DFT results

Task: estimate the r²SCAN+D4 result for TbThC (R3m).
Answer: K_0 63 GPa

Q: What does r2SCAN give for Li3GdP2 (P-3m1, no. 164)?
A: The K_0 is 64 GPa.

Task: estimate the r2SCAN result for fluorite-type platinum dialuminide.
Answer: K_0 143 GPa

Q: What does r2SCAN give for Ta2GaC MAX phase (P63/mmc, no. 194)?
A: The K_0 is 211 GPa.